Computed values

We ran hybrid DFT (HSE06) on Ba2SeH2 [I4/mmm, tetragonal] and found that its volume is 24 Å³ per atom.

When iridium dinitride (IrN2) [P2_1/c, monoclinic] (-2.25% (100) biaxial strain) is calculated with PET-MAD-S 1.6 (machine-learned potential), the energy relative to the unstrained cell is 24.39 meV/atom and the mean in-plane stress, positive in tension is -19.56 GPa.